DFT results

amorphous InGaZnO4, O atom (bonded to 3 In and 1 Zn; 3.88 Å from the defect) at an O vacancy holding one H (charge +1; as H on metal; the missing O was bonded to 2 In and 2 Zn; nearest metals Zn at 1.9 Å, In at 2.0 Å, In at 2.4 Å, Zn at 2.5 Å and Zn at 3.8 Å) / r2SCAN (remark: not checked against measurements; a learned potential made the glass; without the cell's charged background, about 0.2 eV higher per unit of positive charge; with the core hole its sign may differ) / initial-state O 1s core-level shift (CLS) from the mean O binding energy in the defect-free film 0.08 eV / initial-state ΔBE(O 1s) vs. the same atom without the defect -0.03 eV